When a (010)-oriented surface of Mg2La3Au3Sn [Amm2, #38] (13.1 Å film) is calculated with r2SCAN+SOC, the work function is 3.02 eV.
When a (110) slab of Hf2Au3 (about 7 Å thick, with Ag for the outermost Au) is calculated with HSE06 hybrid DFT, the work function is 4.41 eV.
We ran r2SCAN meta-GGA on a (110)-oriented surface of Ti8Ta [I4/mmm, #139] (6.1 Å film) and found that its work function is 4.04 eV.
We ran MVS on a (100)-oriented surface of TiVW [P4/nmm, #129] (10.8 Å film) and found that its work function is 3.76 eV.
When a (10-10)-oriented surface of ScZnIn [P-62m, #189] (13.1 Å film) is calculated with DFT (PBEsol), the work function is 3.97 eV.
When a (001) slab of ZrIr2Si (about 10 Å thick (on the ordered crystal's own axes), with Ru for the outermost Ir) is calculated with r2SCAN meta-GGA, the work function is 3.50 eV.
When a (10-10)-oriented surface of Sc3RuRh2Ga3 [P-62m, #189] (12.6 Å film) is calculated with r2SCAN+SOC, the work function is 3.91 eV.
We ran WC on a (11-20) slab of MgZnIn (about 9 Å thick, with Sn for the outermost In) and found that its work function is 3.95 eV.
We ran DFT (PBEsol) on a (100)-oriented surface of HfCoGe [Pnma, #62] (12.8 Å film) and found that its work function is 4.78 eV.
When the (110) surface of V2Pd5 [C2/c] (8.7 Å film) is calculated with HISS (remark: doubtful), the work function is 4.49 eV.
When a (101) slab of Zr3Fe2Au (about 9 Å thick (on the ordered crystal's own axes), with Ru for the outermost Fe) is calculated with r2SCAN meta-GGA (remark: doubtful), the work function is 3.74 eV.
We ran DFT (PBEsol) on the (110) surface of SrY3In2 [Pmc21] (9.3 Å film) and found that its work function is 3.37 eV.